{"formula": "non-crystalline InGaZnO4 formed by cooling at 3 kelvin per picosecond", "case": "In atom (bonded to 6 O and 1 H; to 7 O without the defect; 2.02 Å from the defect) at an O vacancy holding one H (charge +1; as H on metal; the missing O was bonded to 3 In and 1 Zn; nearest metals In at 2.1 Å, In at 2.1 Å, In at 2.5 Å, Zn at 2.7 Å and Ga at 3.1 Å)", "xc": "HSE06 on r2SCAN geometries", "remark": "such values missed their lab check, which had only other elements; a learned potential made the glass", "QCC C_Q for In-115 [MHz]": -77}